Simulation summary

wurtzite AlN [P6_3mc], substitutional O impurity at the N site adjacent to a substitutional Li impurity at the Al site (O(N)–Li(Al)), charge +1, spin 1, about Cs symmetry, nucleus: Al with 4 N at 1.87 to 1.89 Å, 1.89 Å from the atom with the most spin, mean of 2 alike, the lower in isotropic coupling's size of 2 such by r²SCAN on HSE06 geometries -> quadrupole coupling eQVzz/h of ²⁷Al 3.26 MHz, net spin on the atom (in its Voronoi cell) -0.003 electrons